transition-state theory with Eckart tunneling on PBE0-D3(BJ)//ωB97X-D3(BJ) run on gas-phase reaction RuO4 + SiH(OSiH3)3 → RuH(O)3(OSi(OSiH3)3), second reactant: a molecular model of a hydride; surface modeled: silica (remark: not checked against measurements) finished: log₁₀ of the rate coefficient in cm³ molecule⁻¹ s⁻¹ at 100 °C in the high-pressure limit = -32.0, log₁₀ of the rate coefficient in cm³ molecule⁻¹ s⁻¹ at 200 °C in the high-pressure limit = -28.4, log₁₀ of the rate coefficient in cm³ molecule⁻¹ s⁻¹ at 300 °C in the high-pressure limit = -26.0, log₁₀ of the rate coefficient in cm³ molecule⁻¹ s⁻¹ at 400 °C in the high-pressure limit = -24.3
PBE0-D3(BJ)//ωB97X-D3(BJ) run on gas-phase dissociative electron attachment e⁻ + AlH2(tBu) → AlH2 + tBu⁻ (remark: not checked against measurements) finished: 0 K thermochemical limit for the reaction = 2.92 eV
DD-r2SCAN run on monoclinic Ga2O3, substitutional Na impurity at the Ga site, in its lowest form at each charge (remark: not checked against measurements) finished: relaxation volume of the defect with charge -1, electron chemical potential at the VBM = 9.0 Å³, V_rel (q = -1, E_F = CBM) = 1.9 Å³
HSE06 run on beta-Si3N4 (space group P63/m), O on N's site next to a vacancy of N, charge +1, spin 1/2, on the N site with 3 Si at a mean 1.73 Å and the N site with 3 Si at a mean 1.74 Å, about Cs symmetry, nucleus: O with 2 Si at 1.68 Å, part of the defect, 2.38 Å from the atom with the most spin (remark: this charge is never the stable one) finished: ¹⁷O A_iso = -37.5 MHz, uniaxial hyperfine constant b of the oxygen-17 nucleus (A∥ = a + 2b) = -4.03 MHz, ¹⁷O NQCC = 5.14 MHz, asymmetry parameter η = 0.81, local spin population from Voronoi analysis = 0.036 electrons, s contribution to the site's PAW-sphere spin magnetisation = 0.004 electrons
HSE06 run on monoclinic HfO2, substitutional Ru impurity at the Hf site, charge -3, spin 1/2, about C1 symmetry, nucleus: O with 3 Hf at 2.02 to 2.12 Å, 2.99 Å from the atom with the most spin (remark: this charge is never the stable one) finished: ¹⁷O A-tensor eigenvalue of smallest magnitude = -8.28 MHz, principal component of A(¹⁷O) with the second-largest magnitude = -8.48 MHz, principal component of A(¹⁷O) with the largest absolute value = -18.1 MHz, core-polarization contribution to the ¹⁷O isotropic hyperfine coupling constant = 2.29 MHz
r²SCAN run on sinoite (Si2ON2), substitutional Ru impurity at the Si site finished: shortest Ru–N bond length, q = -3 = 2.01 Å, distance of the Ru atom from the lattice site, charge -3 = 0.64 Å, shortest Ru–N bond length, q = -4 = 2.06 Å, distance of the Ru atom from the lattice site, charge -4 = 0.68 Å
HSE06 on r2SCAN geometries run on InGaZnO4 (amorphous, quench rate = 270 K/ps), O atom (bonded to 2 In, 1 Ga and 1 Zn; 3.71 Å from the defect) at interstitial H (charge +1; as a hydroxyl; nearest metals Zn at 2.6 Å, In at 2.6 Å, In at 2.7 Å, Ga at 3.4 Å and Ga at 3.4 Å) (remark: such values missed their lab check; a learned potential made the glass) finished: ¹⁷O C_Q = 3.51 MHz
HSE06 run on bixbyite In2O3 (space group Ia-3), substitutional Li impurity at the In site, on the In site with 6 O neighbours at a mean 2.19 Å, net spin 1 μB at charge -1 and 0 μB at charge -2 (remark: one charge is never the lowest (negative U)) finished: (−1/−2) level relative to the valence band maximum = 1.38 eV, (−1/−2) level's depth below the conduction band minimum = 1.22 eV
ωB97M-V/SMD//B3LYP-D4 run on Si–Si bond oxidation by HO2⁻ in water at a Si(OH)2-Si edge site of the H-capped Si10 cage cluster modeling Si(100), 3 further explicit waters, etchant at 1 mol/L, multistep oxidation (remark: this method missed its lab check) finished: G_rel of the reactant complex (RC) at 25 °C, with the infinitely separated reactants set to zero = -17.8 kJ mol⁻¹, ΔG_TS1 relative to the sum of the isolated reactants (Si–O bond making, T = 25 °C) = 15.0 kJ mol⁻¹, ΔG(INT) vs. separated reactants (adduct, 25 °C) = -4.5 kJ mol⁻¹, ΔG(TS2) vs. separated reactants (Si–O formation, Si–Si and O–O scission, H transfer, 25 °C) = 6.9 kJ mol⁻¹, Gibbs free energy change from the separated reactants to the product complex at 25 °C = -535.2 kJ mol⁻¹
r2SCAN+rVV10 run on one Pt atom on free-standing monolayer h-BN with a single B vacancy, at 2% biaxial tension, at the transition state for passing through finished: out-of-plane distance from the centre plane of the sheet = 0.00 Å, electrons lost by Pt according to Bader charge analysis = 0.81 e, Hirshfeld spin population of Pt, N↑ − N↓ = 0.46 μB, M_tot = 1 μB, minimum Pt–N separation = 1.87 Å, energy required to deform the sheet = 1.01 eV
DLPNO-CCSD(T)/CBS//B3LYP-D4 plus ωB97M-V/SMD solvation run on aqueous cleavage of the Si-F bond of Si(OSiH3)(OH)2-F (a cluster model of fluorinated SiO2) by acid hydrolysis with H3O⁺, 3 further explicit waters, etchant at 1 mol/L, associative path (remark: this method missed its lab check; probably too high, as the hydronium must stay beside the bond) finished: overall free-energy barrier ΔG‡ (25 °C, largest climb from the reactants or any earlier minimum) = 112.6 kJ mol⁻¹, common logarithm of the transition-state theory (TST) rate per bond per second in 1 molar etchant at 25 °C = -6.9
r2SCAN+rVV10 run on vacancy-compensated Sc-doped Hf0.5Zr0.5O2 (monoclinic, P21/c) with 6.25% Sc on cation sites and 1.56% vacancies on O sites, stress-free, one quasi-random Hf15Zr15Sc2O63 cell (remark: not checked against measurements) finished: K_VRH = 191 GPa, shear modulus (Voigt–Reuss–Hill average) = 96 GPa
optB88-vdW//r2SCAN+rVV10 run on W (110), bare, reaction [S]* + AlMe2(OiPr) → Me* + [S]AlMe(OiPr)* (AlMe2(OiPr) = isopropoxodimethylaluminium) at a full inhibitor layer of butanethiol (bound by BuSH → C4H9* + S* + ½ H2; 2.7 per nm²), 1.48 nm² cell (remark: not checked against measurements; an unconfirmed saddle) finished: E_TS − E(separated reactants) = 0.04 eV, activation energy E_a referenced to the adsorbed state = 0.84 eV
a mean-field microkinetic model on optB88-vdW//rev-vdW-DF2 (worse than guessing on published processes) run on thermal ALD of Al3Ta on Al-terminated Al3Ta(110) from Ta(N(CH3)2)5, then AlI3, then H2, doses: 10 Pa for 2 s then 100 Pa for 10 s then 100 Pa for 10 s, with 5 s purges (remark: this model missed its lab check; the model has no sink for the precursor's carbon, so any that stays limits growth; saturation is unsure, as dense layers rebuild the surface; no growth of Al3Ta, with solid TaC favoured; that may be false, as this functional puts deposition too far uphill) finished: net areal density of Al atoms added per cycle at 100 °C = 0.00 atoms/nm², net areal density of Ta atoms added per cycle at 100 °C = 0.00 atoms/nm²
r2SCAN with HSE06 band edges run on rhombohedral BaTiO3 (space group R3m), Fe on Ba's site (remark: a further charge may be stable; this method missed its lab check) finished: highest stable charge state = 2 e, q_min (lowest stable charge state) = 0.00 e
r2SCAN with semicore states run on a-InGaZnO (In:Ga:Zn = 4:2:3), O atom (bonded to 4 In at 2.12 to 2.37 Å), defect-free, quenched sample 1 (remark: such values missed their lab check; a learned potential made the glass) finished: ¹⁷O C_Q = -1.89 MHz
RPBE//rev-vdW-DF2 run on the reaction CCCCC* → CCCC* + C* on Ni/Si-terminated NiSi(111) (remark: the surface itself rearranges) finished: activation energy (E_a) relative to the adsorbed reactant state = 1.98 eV
PBEsol ΔSCF on r2SCAN geometries run on sapphire (Al2O3), Zn–vacancy complex (Zn_Al–V_O), charge -1, atom: Zn with 4 O at 2.03 to 2.35 Å and 2 Al at 2.58 to 2.61 Å, part of the defect (remark: such values missed their lab check, which had only other elements) finished: Zn 2p XPS chemical shift vs. Zn on the Al site (q = -1) = 0.29 eV
HSE06-D3(BJ)//r2SCAN+rVV10 run on otherwise clean GaAs(001)-β2(2×4) surface, reaction AsH2* + H* → AsH* + H2(g) (elimination from an adsorbed fragment; the group's H leaves with the other site's H) at a threefold atom at the trench's edge and the dimer atom that it bears (Ga-AsH2 and As-H), 2.55 nm² cell (remark: not checked against measurements; the path's product lies well above the lowest) finished: E_rxn to fully separated products = 1.86 eV, reaction energy ΔE before by-product desorption, products adsorbed = 1.81 eV, desorption energy of the gaseous product = 0.05 eV
r²SCAN run on magnesium oxide MgO (space group Fm-3m), in tension along [100], other stresses relaxed (remark: not checked against measurements; approximate; only a few wavevectors were tested) finished: critical true stress σ_c (phonon instability occurs first) = 15.0 GPa, relative elongation ΔL/L_0 at the first loss of stability = 10.0 %
r2SCAN+rVV10 run on single Rh atom on defective monolayer h-BN (divacancy, free-standing), at the transition state for passing through finished: out-of-plane distance from the centre plane of the sheet = 0.24 Å, electrons lost by Rh according to Bader charge analysis = 0.41 e, Hirshfeld spin population of Rh, N↑ − N↓ = 0.75 μB, M_tot = 1 μB, minimum Rh–N separation = 1.92 Å, minimum Rh–B separation = 1.95 Å
r2SCAN+rVV10 run on a free-standing (001) film of 6 cation layers cut from polar orthorhombic (Pca21) HfO2, polar axis c, 1×2 cell, with 2 × (OH⁻ added on the positive face and H⁺ added on the negative face), doped with 1 Nb for Hf and 1 N for O per 52 Å² cell, dopants in the outermost cation layer at the polarization's positive face (remark: not checked against measurements; includes a lasting rearrangement of the host) finished: ⟨ECoN⟩ of Nb = 5.5, average Nb bond length = 1.986 Å, mean Bader charge q_B of niobium = 2.79 e, mean number of cations bound to NH2 = 2, mean bond length of NH2 = 2.24 Å, mean Bader charge of NH2 = -0.55 e
PBEsol run on rutile TiO2 with 1 Al for Ti and 1 Ta for Ti in 8 formula units, lowest arrangement found, (110) film clamped to the lattice of SnO2, space group P1, the ideal rutile cell's axes a ≤ b (remark: the same calculation in r2SCAN+rVV10 missed its lab check; functionals give different space groups; for one orientation of the dopants; the cell is polar, so this may be a frozen ferroelectric's response; r2SCAN+rVV10 missed a lab check of how strain shifts anatase's soft mode; undoped rutile TiO2 comes out much too soft) finished: frequency of the soft mode polarized along a = 23 1/cm, soft-mode frequency along the b axis = 23 1/cm, frequency of the soft mode polarized along c = 23 1/cm, relative contribution of the soft mode to the lattice dielectric constant along a = 0.11, fractional soft-mode contribution to ε_ion along b = 0.11, soft-mode fraction of the ionic dielectric constant along c = 0.11
r²SCAN run on a-InGaZnO (In:Ga:Zn = 1:1:2), O atom (bonded to 3 In and 1 Zn at 2.07 to 2.24 Å), defect-free, quenched sample 5 (remark: such values missed their lab check; a learned potential made the glass) finished: ¹⁷O C_Q = -2.60 MHz, electric field gradient asymmetry parameter = 0.67
a collision-limit estimate on PBE0-D3(BJ) run on gas-phase reaction Ca(OEt)2 → Ca(OEt) + OEt (remark: not checked against measurements) finished: log10 of an upper bound on the high-pressure rate constant in s⁻¹ at 200 °C = -23.0, log10 of an upper bound on the high-pressure rate constant in s⁻¹ at 300 °C = -15.7, log10 of an upper bound on the high-pressure rate constant in s⁻¹ at 400 °C = -10.6
r2SCAN+rVV10 run on polar orthorhombic (Pca21) ZrO2 with Sm on 18.8% of the cation sites and compensating vacancies on 4.69% of the O sites, stress-free, one quasi-random Zr26Sm6O61 cell (remark: the polar phase is strongly distorted) finished: average volume per cation = 35.24 Å³, average anion off-centring along the polar direction, relative to the fluorite sites = 0.167 Å
CCSD(T)//ωB97X-D3(BJ) run on the gas-phase dissociative ionization e⁻ + GaMeBr → GaMe⁺ + Br + 2 e⁻ (remark: not checked against measurements) finished: 0 K thermochemical limit for the reaction = 10.17 eV
RPBE run on Al(111)-supported Al6 cluster, unreacted with the surface (remark: the same calculation in r2SCAN+rVV10 missed its lab check; a larger cell may hold a lower, longer shape) finished: energy of the heaped or upright form less the flat-lying form = 0.44 eV
LDA run on parallel-aligned WSe2 bilayer undergoing in-plane interlayer translation from AbA BcB to AbA CaC registry, at -1% biaxial strain, sites lettered from the bottom, anions in capitals (remark: the same calculation in r2SCAN+rVV10 missed its lab check) finished: width of a shear domain wall in the Frenkel–Kontorova model = 4.05 nm
HSE06 on r2SCAN geometries run on a-InGaZnO (In:Ga:Zn = 5:1:6), O atom (bonded to 3 In; 3.08 Å from the defect) at an O vacancy (charge +2; the missing O was bonded to 2 In and 2 Zn; nearest metals In at 2.5 Å, Zn at 2.6 Å, Zn at 2.6 Å, Zn at 2.6 Å and In at 2.7 Å) (remark: such values missed their lab check; a learned potential made the glass; the sign means little, as η is near 1) finished: ¹⁷O C_Q = -3.47 MHz
CCSD(T)//ωB97X-D3(BJ) run on gaseous Mo(OH)3, name: trihydroxomolybdenum (remark: not checked against measurements) finished: ionization energy without geometry relaxation = 8.40 eV
HISS run on zircon-type HfSiO4, substitutional P impurity at the Si site, net spin 1 μB at charge -2 and 0 μB at charge -3 (remark: one charge is never the lowest (negative U); it has rearranged away from the named sites; this method missed its lab check) finished: (−2/−3) level relative to the valence band maximum = 6.60 eV, (−2/−3) level's depth below the conduction band minimum = 1.61 eV